We ran DFT (r2SCAN) on NbB on AlN(000-1) and found that its interfacial energy σ is 3.08 J/m².

We ran DFT (r2SCAN) on TiPdGe/ZnO(10$\bar{1}$0) and found that its interfacial energy σ is 0.07 J/m².

When CaGe/Si(110) is calculated with DFT (r2SCAN), the interfacial energy σ is 0.41 J/m².

When WRh$_{3}$/SiGe(001) is calculated with DFT (r2SCAN), the interfacial energy σ is -0.42 J/m².

We ran DFT (r2SCAN) on Zr$_{5}$Si$_{3}$/Si(110), with F segregation and found that its interfacial energy σ is -0.58 J/m².

When ScGa/ZnTe(001) is calculated with DFT (r2SCAN), the interfacial energy σ is -0.62 J/m².

We ran DFT (r2SCAN) on TaRu/AlN(0001) and found that its interfacial energy σ is 2.03 J/m².

When HfSi/CdSe(000$\bar{1}$) is calculated with DFT (r2SCAN), the interfacial energy σ is 0.09 J/m².

When HfSi$_{2}$/Si(110), with Sb segregation is calculated with DFT (r2SCAN), the interfacial energy σ is 1.25 J/m².

We ran DFT (r2SCAN) on Cu/ZnO(0001) and found that its interfacial energy σ is 1.34 J/m².

We ran DFT (r2SCAN) on Tl/3C-SiC(110) and found that its interfacial energy σ is 2.56 J/m².

When NbRh$_{3}$/Ge(110) is calculated with DFT (r2SCAN), the interfacial energy σ is 0.16 J/m².

We ran DFT (r2SCAN) on LaPd$_{3}$/AlN(0001) and found that its interfacial energy σ is 1.73 J/m².

When Mo2N on AlSb(001) is calculated with DFT (r2SCAN), the interfacial energy σ is 0.88 J/m².

We ran DFT (r2SCAN) on Bi/BP(110) and found that its interfacial energy σ is 1.69 J/m².

We ran DFT (r2SCAN) on Pd$_{3}$Sn/InGaAs$_{2}$(001) and found that its interfacial energy σ is 0.55 J/m².